Calculated properties

PdNi$_2$Au$_3$Sn$_6$ in P$\bar{3}$m1 | PBEsol | E$_{form}$ -0.3 eV/atom